Computed values

With DD-r2SCANH, we obtain for Cs2BaZn2Se4 (C2/m) a calculated band gap of 3.4 eV.
With PBEsol, we obtain for AuRbI2 (P6_3/mmc, No. 194) a cell volume per atom of 59 Å3/atom.
Calculations on CoNiGe2Si2 (R3m, No. 160) with AM05 yield a formation energy per atom of -0.4 eV atom⁻¹.
With PBEsol+DMFT, we obtain for LuNbO4 (Cmcm) a calculated band gap of 5.4 eV.